## GaN, B_Ga–N_i center, charge +2, spin 1/2, about Cs symmetry, nucleus: Ga with 4 N at 1.91 to 2.00 Å, 2.78 Å from the atom with the most spin, mean of 4 alike
DFT-HSE06 results
remark: the isotropic part lacks core polarization
Fermi contact term for ⁶⁹Ga: 92.8 MHz
anisotropic part (A∥ − a_iso)/2 of the ⁶⁹Ga hyperfine interaction: 12.1 MHz

## InGaZnO4 in #10, O_i, Ga and Zn ordered in rows, charge -1, spin 1/2, about Cs symmetry, nucleus: Ga with 5 O at 1.82 to 2.09 Å, 3.35 Å from the atom with the most spin
PBEsol on HSE06 geometries results
remark: this charge is never the stable one; the state is in doubt; the isotropic part lacks core polarization
Fermi contact term for ⁶⁹Ga: -46.5 MHz
anisotropic part (A∥ − a_iso)/2 of the ⁶⁹Ga hyperfine interaction: 2.92 MHz

## β-Ga2O3 in #12, As_O, charge 0, spin 1/2, on the O site with 3 Ga at a mean 1.91 Å, about Cs symmetry, nucleus: Ga with 6 O at 1.94 to 2.09 Å, 4.46 Å from the atom with the most spin, mean of 2 alike
PBEsol on HSE06 geometries results
remark: this charge is never the stable one; the isotropic part lacks core polarization
Fermi contact term for ⁶⁹Ga: 35.4 MHz
anisotropic part (A∥ − a_iso)/2 of the ⁶⁹Ga hyperfine interaction: 2.46 MHz

## GaP, V_Ga, charge 0, spin 3/2, about Td symmetry, nucleus: Ga with 4 P at 2.36 Å, 4.58 Å from the atom with the most spin, mean of 12 alike
PBEsol on HSE06 geometries results
remark: the isotropic part lacks core polarization
Fermi contact term for ⁶⁹Ga: -3.07 MHz
anisotropic part (A∥ − a_iso)/2 of the ⁶⁹Ga hyperfine interaction: -0.10 MHz